Simulation summary

Compound	Space group	System	Functional	Remark	Result
NH2/NH-terminated β-Si3N4(0001) with 6.0 NH2 nm⁻² and 6.0 NH nm⁻²	-	C atom (in a molecule with no bond to the surface; bonded to H and 2 C; one of 5 alike) of intact adsorbed SiPh(OMe)3, coverage 0.67 × 10¹⁴ cm⁻²	r2SCAN+rVV10	-	bond length C-H 1.08 Å; bond length C-C 1.39 Å; height above the adsorbate-free surface's top heavy atom 4.1 Å
cubic BAs	F-43m	interstitial Cl, in the lowest form on its migration path	hybrid DFT (HSE06)	not checked against measurements	relaxation volume (charge -1, Fermi level at the valence band top) 23.3 Å³; relaxation volume (charge -1, Fermi level at the conduction band bottom) 24.3 Å³
amorphous Ga-Zn mixed oxide with a molar Ga-to-Zn ratio of 2:1	-	O atom (neighbours Ga at 1.87 Å (which has 4 O), Ga at 1.87 Å (4 O), Ga at 2.07 Å (3 O); 3.14 Å from the defect) at an O vacancy (charge 0; the missing O was bonded to 3 Ga; nearest metals Ga at 1.4 Å, Ga at 1.5 Å, Ga at 2.8 Å, Ga at 3.4 Å and Ga at 3.6 Å)	r2SCAN ΔSCF	not checked against measurements; a learned potential made the glass; includes a lasting rearrangement of the glass	core-level O 1s binding-energy shift (relative to its element's mean in the defect-free film) -0.06 eV
clean Si(001)-2×1	-	neutral S atom on Si's site, 2.36 nm² cell	r2SCAN+rVV10	this method missed its lab check; its electronic state is in doubt; the reference's carrier lies at the surface, so it depends on that one's depth	segregation energy from the ninth atomic layer to the third atomic layer (under a dimer row) (negative if favourable) -1.23 eV; segregation energy from the ninth atomic layer to the fourth atomic layer (between the dimer rows) (negative if favourable) -0.26 eV